Calculated properties

formula	space group	system	functional	remark	result
PbWS2Te2	P3m1	-	r²SCAN+rVV10	-	near-Fermi-level density of states (DOS, window half-width ≈ 0.2 eV) 0.541 states/eV per atom
Li2Sn2C3	R3m	+0.8% biaxial strain in the (0001) plane	DFT-PBEsol	-	near-Fermi-level density of states (DOS, window half-width ≈ 0.2 eV) 0.338 states/eV per atom; strain energy 0.987 meV/atom; average in-plane stress (σ_xx + σ_yy)/2 (tensile > 0) 1.587 GPa
NiPd	R-3m	-	DFT-r2SCAN	-	near-Fermi-level density of states (DOS, window half-width ≈ 0.2 eV) 0.606 states/eV per atom; average v_F 4.841 10⁵ m/s; electron spin polarization in an energy window around E_F -51.65 %; largest atomic spin magnetic moment 0.963 μ_B
Ni6Al2BiSb	Pmm2, orthorhombic	-	SCAN	-	near-Fermi-level density of states (DOS, window half-width ≈ 0.2 eV) 0.518 states/eV per atom
Mo3Fe3Sn2	Amm2, orthorhombic	ε = +2.4% along [001], all other strain components zero	DFT-PBEsol	-	near-Fermi-level density of states (DOS, window half-width ≈ 0.2 eV) 0.655 states/eV per atom; electron spin polarization in an energy window around E_F 2.65 %; largest atomic spin magnetic moment 2.286 μ_B; strain energy 5.939 meV/atom; applied uniaxial stress (σ > 0 for tension) 5.281 GPa
Nb2CGe	R-3m, rhombohedral	-	DFT (LDA)	-	near-Fermi-level density of states (DOS, window half-width ≈ 0.2 eV) 0.595 states/eV per atom; average v_F 4.818 10⁵ m/s
SrCaCu2Sb2	P-3m1	-1% uniaxial strain along [0001]	DFT-PBE	doubtful	near-Fermi-level density of states (DOS, window half-width ≈ 0.2 eV) 0.060 states/eV per atom
TaMoS2Te2	P-6m2, hexagonal	ε = +1.6% along [0001], all other strain components zero	SCAN	-	near-Fermi-level density of states (DOS, window half-width ≈ 0.2 eV) 0.679 states/eV per atom
AgTe	F-43m, cubic	-	DFT (LDA)	-	near-Fermi-level density of states (DOS, window half-width ≈ 0.2 eV) 0.865 states/eV per atom; average v_F 5.619 10⁵ m/s
RhSi (rhodium silicide)	P21/c, monoclinic	-1.5% equibiaxial strain in (100)	vdW-DF-cx	doubtful	near-Fermi-level density of states (DOS, window half-width ≈ 0.2 eV) 0.074 states/eV per atom
VCr3Si4	R3, rhombohedral	+0.8% equibiaxial strain in (0001)	DFT (LDA)	-	near-Fermi-level density of states (DOS, window half-width ≈ 0.2 eV) 0.892 states/eV per atom; strain energy 2.008 meV/atom; average in-plane stress (σ_xx + σ_yy)/2 (tensile > 0) 3.277 GPa
HfZrN2	P4/mmm	+0.8% biaxial strain in the (001) plane	optB88-vdW	-	near-Fermi-level density of states (DOS, window half-width ≈ 0.2 eV) 0.316 states/eV per atom; average v_F 9.906 10⁵ m/s
ZrMoN2	P-3m1, trigonal	-	DFT-r2SCAN	doubtful	near-Fermi-level density of states (DOS, window half-width ≈ 0.2 eV) 0.303 states/eV per atom
HfTiSi4	Amm2, orthorhombic	under uniaxial strain of +0.75% in the [100] direction	r²SCAN+rVV10	-	near-Fermi-level density of states (DOS, window half-width ≈ 0.2 eV) 0.211 states/eV per atom
Pb2NbWO6	P4/mmm, tetragonal	at 8 gigapascals	SCAN	-	near-Fermi-level density of states (DOS, window half-width ≈ 0.2 eV) 0.338 states/eV per atom
Ru2AsS	Pmm2, orthorhombic	-	DFT-PBEsol	-	near-Fermi-level density of states (DOS, window half-width ≈ 0.2 eV) 0.512 states/eV per atom; average v_F 3.587 10⁵ m/s